Calculated properties

With r2SCAN meta-GGA, we obtain for interstitial C in monoclinic HfO2 (space group P21/c) (net spin 0 μB at charge +2 and 1 μB at charge +1) (remark: the host also self-traps holes; such energies were too low in their lab check) an Eem^vert (h⁺ capture, initial q = +1) of 1.13 eV and a Franck-Condon photoionization energy for hole release from charge +2 of 3.98 eV.